Simulation summary

InCuZrHf in I4/mmm, at p = 15 GPa by DFT (PBEsol) → lowest optical phonon at the zone centre (negative if imaginary) 102.7 cm⁻¹